DFT results

| compound | symmetry | system | functional | remark | result |
|---|---|---|---|---|---|
| Ag1 Cu3 Hg2 Se4 Si2 Te4 | C2 | - | MACE-MPA-0+D3(BJ) (machine-learned potential) | - | transverse acoustic velocity vT in polycrystalline form 1.482 km s⁻¹; ΘD (elastic) 168.4 K |
| Pd3Au4 | Immm | (010) surface, 7.9 Å film | r²SCAN+SOC | - | electron work function 5.16 eV |
| Bi1 Ge1 Te2 Y4 | P2/m | - | BEEF-vdW | - | heat of formation -1.15 eV/atom |
| Ni3 Pt4 Sn1 | I4/mmm | - | r2SCAN | - | density of states N(E) averaged over approximately EF ± 0.2 eV 0.843 states/eV per atom; spin polarization ratio near the Fermi energy -57.81 %; largest single-site spin moment (m_max) 0.959 Bohr magnetons |
| Cd1 Mg3 O6 Sn2 | Pm | neutral interstitial magnesium (Mg_i), 24-atom cell, chemical potentials of the pure elements | rVV10 | - | formation enthalpy -1.08 eV |
| Nb1 O4 Zr1 (110) surface | I41md | slab thickness = 9.6 Å | LDA | doubtful: it includes the strain energy of another functional's geometry | surface formation energy 1.33 J m⁻² |
| γ′-TaCo3 | - | copper replacing cobalt (Cu_Co), 1/24 substitution | LDA | - | density of states N(E) averaged over approximately EF ± 0.4 eV 1.081 states/eV per atom |
| Nb2Se | C2/m | (100) surface, 13.9 Å film | r²SCAN+SOC | doubtful: it includes the strain energy of another functional's geometry | surface formation energy 0.97 J m⁻² |
| Ir8 Pd1 (110) surface | I4/mmm | slab thickness = 11.5 Å | LDA | - | electron work function 5.66 eV |
| Hg2 S1 Te2 Zn1 (100) surface | I-4m2 | slab thickness = 10.9 Å | Stillinger-Weber (force field) | - | surface formation energy 0.58 J m⁻² |
| Ru3CoAl4 | I4/mmm | (100) surface, 10.4 Å film | LDA | - | calculated VBM–CBM gap 0.00 eV |
| F6 Ga1 Ni1 Tl1 | P312 | neutral oxygen in an interstitial position (O_i), 27-atom simulation cell | r²SCAN+rVV10 | - | M_tot per cell 6 Bohr magnetons; largest single-site spin moment (m_max) 1.753 Bohr magnetons |